| crystal | space group | case | functional | remark | result |
|---|---|---|---|---|---|
| α-quartz silica | - | B_Si-Li_i, q = 0, C1 with pseudo-C2 symmetry | r2SCAN meta-GGA | - | average distance between the defect B atom and 2 neighboring O atoms 1.438 angstrom; total spin magnetic moment 0 Bohr magnetons |
| HfCl4 on AlN(10-10) where each outermost Al holds one OH and each outermost N holds one H | - | non-dissociative adsorption, θ = 1.08 nm⁻² | HSE06-D3//r2SCAN+rVV10 | not checked against measurements; the surface is metastable, as it has a lower form | E_ads (negative for stable adsorption) -2.59 eV |
| amorphous InGaZnO4 | - | O atom (bonded to 1 In, 1 Ga and 1 Zn; 3.41 Å from the defect) at an O vacancy (charge 0; the missing O was bonded to 1 In, 1 Ga and 1 Zn; nearest metals Zn at 1.7 Å, Ga at 1.7 Å, In at 2.5 Å, Ga at 2.6 Å and In at 2.9 Å) | LAK on r2SCAN geometries | such values missed their lab check; a learned potential made the glass; includes a lasting rearrangement of the glass | ¹⁷O QCC (C_Q) -2.49 MHz |
| monoclinic HfO2 | P21/c | La on Hf's site next to a vacancy of O, on the O site with 3 Hf neighbours at a mean 2.08 Å, net spin 1 μB at charge 0 and 0 μB at charge -1 | HISS | the host also self-traps holes; such values missed their lab check | emission bandwidth at 0 K for hole capture by a center of charge -1 0.49 eV |
| gaseous ZrF3(OH)⁻ | - | doublet, anion of: trifluoro(hydroxo)zirconium | ωB97X-D3(BJ) | - | Hirshfeld charge of the zirconium atom 0.44 e; Hirshfeld atomic charge of each F -0.38 e; q_Hirshfeld(OH) -0.33 e; Zr Hirshfeld spin population 0.90; spin population (Hirshfeld) of each fluorine atom 0.03; Hirshfeld spin population on the hydroxo ligand 0.04 |
| H at the (21-31) twin boundary in hcp Ru | - | one solute atom per 0.93 nm² | r2SCAN meta-GGA | not checked against measurements; the host has moments that may be an artifact | solute energy at the most stable free-surface site on either side of the fracture, relative to interstitial solution in bulk Ru (negative = segregates) -0.99 eV |
| molybdenum(310) surface | Im-3m, #229 | 15.9 Å slab model cleaved across an interlayer gap of 1.00 Å, relaxed with (1×1) periodicity, Mo atom nearest the vacuum | r2SCAN meta-GGA | r2SCAN probably overstates the clean faces' magnetism | outward displacement from the ideal bulk position -0.21 angstrom; lateral displacement relative to the bulk-terminated position 0.10 angstrom; net Bader charge -0.14 e; minimum Mo-Mo distance 2.546 angstrom |
| gaseous WO2⁻ | - | doublet, anion of: tungsten dioxide | r2SCAN-D4//ωB97X-D3(BJ) | - | electronic spin-state splitting E_quartet − E_doublet 0.18 eV |
| fluorinated monoclinic ZrO2(-111), with 18.0 F per nm² | - | ligand transfer F* + Hhfac → hfac* + HF, which hands hfac to a top Zr atom (originally bonded to 5 F and 3 O), 1.33 nm² cell | rev-vdW-DF2//r2SCAN+rVV10 | not checked against measurements; includes a rearrangement after desorption; the starting site has a lower form; the surface is metastable, as it has a lower form | desorption energy of the volatile product -0.52 eV |
| adsorbate-free In0.5Ga0.5As(110) | - | etch step *InCl2 + Cl2(g) → *InCl2-Cl + Cl (on 1 As and 1 In) (Cl2 splitting its Cl-Cl bond; once the site has reacted with 2 Cl2), periodic surface cell, 1.46 nm² in area | HSE06-D3(BJ)//r2SCAN+rVV10 | not checked against measurements; a barrierless path may exist; a lower path may exist; a surface atom is also pulled from its site; the alloy is an ordered stand-in; the reacting atom has left the lattice; the saddle may be that of another motion | activation energy of the reverse reaction 1.31 eV |
| fragmentation of surface-bound Mo(NH2)(HI)I into surface-bound Mo(NH2)I and HI on the (001) face of beta-Mo2N terminated by molybdenum and nitrogen | - | - | rev-vdW-DF2 | - | length of the breaking Mo-I bond in the transition state 3.38 angstrom; ν_imag of the transition state (magnitude, slab frozen) 34 cm⁻¹; net charge on the adsorbate at the saddle point (Bader partitioning) -0.51 e; ΔE_ZPE‡ for the forward reaction -0.02 eV |
| amorphous indium gallium zinc oxide with an atomic ratio of In:Ga:Zn = 3:1:2 | - | O atom (bonded to 1 In, 1 Ga and 1 Zn; 3.26 Å from the defect) at an O vacancy holding one H (charge +1; as H on metal; the missing O was bonded to 3 In; nearest metals In at 2.1 Å, In at 2.2 Å, In at 2.6 Å, Zn at 3.3 Å and Zn at 3.5 Å) | r2SCAN meta-GGA | not checked against measurements; a learned potential made the glass; without the cell's charged background, about 0.2 eV higher per unit of positive charge; with the core hole its sign may differ | initial-state contribution to the O 1s binding energy shift from the average over O atoms in the defect-free film -0.42 eV; initial-state O 1s core-level shift (CLS) from the same atom's binding energy in the pristine structure -0.13 eV |
| clean (111) facet of Cu | - | dichlorobis(cyclopentadienyl)hafnium adsorbed on a full inhibitor layer of acetic acid (bound by AcOH → C2H3O2* + ½ H2; 6.7 per nm²), 1.48 nm² of surface per supercell | r2SCAN+rVV10 | not checked against measurements | adsorption energy for molecular (undissociated) adsorption, negative if favourable -0.42 eV |
| tungsten disilicide | I4/mmm, #139 | Sn_W defect | optB86b-vdW on r2SCAN geometries | not checked against measurements; may not be converged with the cell's size | dissolution energy of Sn with elemental bulk Sn and W as reference states 5.87 eV |
| elementary step RuH2* + * → RuH* + H* on RuAl(100) with Al termination | - | - | optB88-vdW//rev-vdW-DF2 | the same calculation in rev-vdW-DF2 missed its lab check | forward activation barrier from the adsorbed reactant 1.17 eV |
| in-plane Mo_Te + V_Te pair in a suspended 2H-MoTe2 monolayer | - | - | HSE06 hybrid DFT | the same atoms are lower as another defect; such sites, shapes and spins missed their lab check | overall spin moment when the charge is +1 1 Bohr magnetons |